{"compound": "wurtzite AlN", "space_group": "P63mc", "system": "Hf on Al's site next to Si on Al's site, charge -1, spin 1/2, about Cs symmetry", "method": "PBEsol on HSE06 geometries", "spin population summed over all Al atoms [electrons]": 0.22, "spin population summed over all Hf atoms [electrons]": 0.34, "spin population summed over all N atoms [electrons]": 0.28, "spin population summed over all Si atoms [electrons]": 0.16}
{"compound": "θ-Al2O3", "space_group": "C2/m", "system": "(H(i)–Mg(Al)) defect complex, S = 1/2 center of charge -1 and roughly C1 symmetry, on the Al site coordinated by 6 O at 1.93 Å on average", "method": "r2SCAN on HSE06 geometries", "remark": "this charge is never the stable one", "spin population summed over all Al atoms [electrons]": 0.09, "spin population summed over all H atoms [electrons]": 0.50, "spin population summed over all Mg atoms [electrons]": 0.00, "spin population summed over all O atoms [electrons]": 0.41}